With r2SCAN, we obtain for tetragonal Sr₂Pt₄Ga₃Sb (space group P4̄m2, no. 115) a states at the Fermi level per eV per atom of its element (Sr 4d) of 0.27, a states at the Fermi level per eV per atom of its element (Pt 5d) of 0.26, a states at the Fermi level per eV per atom of its element (Ga 4s) of 0.083, a states at the Fermi level per eV per atom of its element (Ga 4p) of 0.33, a states at the Fermi level per eV per atom of its element (Sb 5s) of 0.034 and a states at the Fermi level per eV per atom of its element (Sb 5p) of 0.34. Calculations on Mn3PdPt4 (space group Cmmm) with r2SCAN yield a states at the Fermi level per eV per atom of its element (Mn 3d) of 0.18, a states at the Fermi level per eV per atom of its element (Pd 4d) of 0.60 and a states at the Fermi level per eV per atom of its element (Pt 5d) of 0.47. With r2SCAN, we obtain for WMoSi4 (space group C2/m) a states at the Fermi level per eV per atom of its element (W 5d) of 0.13, a states at the Fermi level per eV per atom of its element (Mo 4d) of 0.14 and a states at the Fermi level per eV per atom of its element (Si 3p) of 0.030. Calculations on hexagonal CaMg₃Ni₂ (space group P6/mmm, no. 191) with r2SCAN yield a states at the Fermi level per eV per atom of its element (Ca 3d) of 0.48 and a states at the Fermi level per eV per atom of its element (Ni 3d) of 0.55.